{"compound": "Mg₃In", "space_group": "P6₃/mmc, No. 194", "method": "DFT-r2SCAN", "ρab (phonon-limited, 300 K) [μΩ-cm]": 9.797, "phonon-limited resistivity along the c axis at 300 K [μΩ-cm]": 9.576, "total EPC strength λ": 0.458, "electron mean free path λ (300 K) [nm]": 11.67}
{"compound": "CdThF₆", "space_group": "Fm-3m, No. 225", "method": "AM05", "theoretical VBM–CBM gap [eV]": 5.67}
{"compound": "γ-triphosphorus pentanitride", "space_group": "Imm2, No. 44", "system": "uniaxial strain ε = -1% along [100]", "method": "DD-r2SCANH", "theoretical Eg (direct) [eV]": 5.560}
{"compound": "YSc₄InN₆", "space_group": "Pmmm, No. 47", "method": "DFT-HSE06", "theoretical density [g/cm3]": 5.363, "average nearest-neighbor distance ⟨dNN⟩ [Å]": 2.246, "lattice parameter a [Å]": 3.241, "lattice constant b [Å]": 4.604, "c-axis lattice parameter [Å]": 9.703, "avg. NN distance at the In site (6 neighbors) [Å]": 2.319}
{"compound": "BaSr₂Ga₃Sn₃H₃", "space_group": "R3, No. 146", "method": "DFT-r2SCAN", "remark": "doubtful", "electron effective mass m* [m_e]": 0.26}
{"compound": "SrCuAsF", "space_group": "P4/nmm", "method": "MS-PBEl", "atomic volume [Å³/atom]": 18.6}
{"compound": "AlGeSb", "space_group": "P-3m1, No. 164", "method": "HSE12s+SOC", "density of states within about 0.2 eV of the Fermi energy [states/eV per atom]": 0.033}
{"compound": "NaPtPS₄", "space_group": "I4/mcm, No. 140", "system": "external pressure of 0.5 GPa", "method": "DFT (LDA)", "theoretical VBM–CBM gap [eV]": 1.29}